Calculated properties

compound & case & method & shortest bond from adsorbate H to surface Mo [Å] \\
\hline
H adatom on Mo(110) precovered with 11.4 H atoms per nm² & cell cross-section 1.75 nm^2 & rev-vdW-DF2 & 1.91 \\